Formula  Case  Method  Remark  ⁶⁷Zn quadrupole coupling constant (C_Q) [MHz]
amorphous In-Zn-O with In:Zn = 1:1  Zn atom (bonded to 4 O; 3.54 Å from the defect) (the lower in coupling of 2 such) at an O vacancy (charge +2; the missing O was bonded to 1 In and 2 Zn; nearest metals Zn at 2.0 Å, In at 2.1 Å, Zn at 2.4 Å, Zn at 3.4 Å and Zn at 3.4 Å)  HSE06 on r2SCAN geometries  such values missed their lab check; a learned potential made the glass; includes a lasting rearrangement of the glass  16.2